r2SCAN predicts that intermetallic Cu4Au3Zn4 [Immm, no. 71] has a unscreened plasma energy of free electrons of 8.19 eV, a least unscreened plasma energy over polarisations of 7.36 eV, a plasmonic quality −ε1/ε2 at 633 nm of 3.1, a sunlight absorbed by an opaque piece of 19 %, a daylight through a 10 nm film of 47 % and a width of hyperbolic range of 0.00 eV.
r2SCAN+rVV10 gives C9H13NO5 [P-1] an electron effective mass of 13.00 electron masses.
r2SCAN+rVV10 predicts that Cu(HSeO3)2·2H2O [P21/c, no. 14] has a magnetic moment of 0.00 μB per atom.
r2SCAN predicts that intermetallic BaRh2Zn [R3m, no. 160] has a states at the Fermi level per eV per atom of its element (Ba 5d) of 0.12, a states at the Fermi level per eV per atom of its element (Rh 4d) of 1.49 and a states at the Fermi level per eV per atom of its element (Zn 3d) of 0.021.
r2SCAN predicts that Gd3AlVS7 [P63] has a mean Bader charge (Gd) of 1.95 e, a mean Bader charge (Al) of 2.36 e, a mean Bader charge (V) of 1.28 e and a mean Bader charge (S) of -1.36 e.
r2SCAN gives Gd4GeO8 [Pnma] a largest spin moment within a sphere of 6.86 μB and a best other order less best altermagnet of -0.6 meV per magnetic atom.
r2SCAN predicts that CaYCu2Ga4 [Amm2] has an electrons per atom (filled shells, Y 4d) of 2.2, a band centre from the Fermi level (filled shells, Y 4d) of -2.64 eV, an electrons per atom (filled shells, Cu 3d) of 9.7, a band centre from the Fermi level (filled shells, Cu 3d) of -3.56 eV, an electrons per atom (filled shells, Ga 4s) of 1.2 and a band centre from the Fermi level (filled shells, Ga 4s) of -6.62 eV.
GW (G0W0@r2SCAN) predicts that TlDySe2 [R-3m] (remark: 4f levels left out) has a calculated least direct gap of 3.19 eV, a quasiparticle weight at valence top of 0.79, a quasiparticle weight at conduction bottom of 0.81, a calculated band gap with spin-orbit coupling of 2.22 eV and a calculated least direct gap with spin-orbit coupling of 3.02 eV.
r2SCAN gives Ba2SrAs2O8 [R-3m, no. 166] a gap slope with pressure of 68.4 meV/GPa, a calculated gap slope with log volume of -5.49 eV, a calculated least direct gap slope with log volume of -4.99 eV and a hydrostatic bulk modulus of 80.2 GPa.
r2SCAN shifted to the HSE06 gap predicts that cerium neptunium oxide (Ce4NpO10) [I4/mmm, no. 139] has a calculated onset above band gap of 0.08 eV, an onset of direct absorption at 10 per μm of 2.48 eV, a direct absorption at 589 nm of 2.1 per μm and an efficiency of an ideal solar cell 0.5 μm thick by direct absorption of 19.8 %.
r2SCAN predicts that Rb2Pu3TiO12 [R-3m] has a hole mass (in the ab plane) of 2.5 m_e.
r2SCAN gives intermetallic CuZn3 [Pmmn, no. 59] a colour CIELAB (L*) of 80, a colour CIELAB (a*) of -6, a colour CIELAB (b*) of -9 and a colour CIELAB (C*) of 11.
r2SCAN+rVV10 predicts that C16H19ClO2S [P-1, no. 2] has a quadrupole coupling size (Cl) of 68.9 MHz and a highest NQR line (Cl) of 34.5 MHz.
r2SCAN predicts that Ce4Rh12Si [Im-3m] has a reflectance (450 nm) of 55 %, a reflectance (550 nm) of 52 %, a reflectance (633 nm) of 48 % and a reflectance (650 nm) of 48 %.
r2SCAN predicts that rubidium hexafluorohafnate(IV) (Rb2HfF6) [P42/mnm, no. 136] has a formation energy of -3.67 eV per atom.
r2SCAN predicts that intermetallic NiIrAu [P4/nmm, no. 129] has a mean Bader basin volume (Ni) of 10.2 Å³, a mean Bader basin volume (Ir) of 15.0 Å³ and a mean Bader basin volume (Au) of 17.2 Å³.
r2SCAN gives intermetallic CaCuAl [Pbcm, no. 57] a mean Bader basin volume (Ca) of 15.1 Å³, a mean Bader basin volume (Cu) of 25.8 Å³ and a mean Bader basin volume (Al) of 19.0 Å³.
r2SCAN predicts that intermetallic ErPtZn [Pnma, no. 62] (remark: metallic, and in good metals electrons carry most of the heat) has a bulk over shear modulus of 3.66, a longitudinal sound speed of 3.60 km/s, a transverse sound speed of 1.61 km/s, a mean sound speed of 1.82 km/s, a Debye temperature of 203 K and a minimum lattice thermal conductivity of 0.54 W/(m K).
r2SCAN with spin–orbit coupling gives potassium strontium cadmium phosphide (K2SrCdP2) [Pmc21, no. 26] a valence spin splitting of 5 meV, a valence spin splitting coefficient α of 0.17 eV Å and a conduction spin splitting of 0.00 meV.
r2SCAN+U+rVV10 predicts that francium chromium bromide (FrCrBr3) [C2/m, no. 12] has a formation energy of -1.43 eV per atom.
r2SCAN gives uranium molybdenum germanide (U2Mo3Ge4) [P21/c, no. 14] a resistivity times mean free path along worst axis of 33.4 ×10⁻¹⁶ Ω m² and a spin polarisation of current of -15 %.
r2SCAN gives TiIrGa2 [Cmcm] an elastic constant (C11) of 234 GPa, an elastic constant (C12) of 121 GPa, an elastic constant (C13) of 155 GPa, an elastic constant (C22) of 276 GPa, an elastic constant (C23) of 118 GPa and an elastic constant (C33) of 170 GPa.
r2SCAN predicts that LaRuIrB2 [I-4m2] has a resistivity times mean free path along worst axis of 34.7 ×10⁻¹⁶ Ω m².
r2SCAN predicts that Sc2Mg5In [Amm2] has a reflectance (450 nm) of 53 %, a reflectance (550 nm) of 59 %, a reflectance (633 nm) of 61 % and a reflectance (650 nm) of 61 %.